Formula; Space group; System; Method; Atomic volume [A^3/atom]
Pb5Ge11; P3m1, No. 156; +2% biaxial strain in the (0001) plane; GGA-PBEsol; 29